Computed values

We ran r²SCAN on PdAu2Sn4 in C2/m and found that its shear elastic modulus is 27.8 GPa, its Young's modulus of elasticity is 74.7 GPa, its Poisson ratio (ν) is 0.35, its density is 10 g/cc, its hydrostatic bulk modulus is 80.3 GPa and its A^U is 2.0.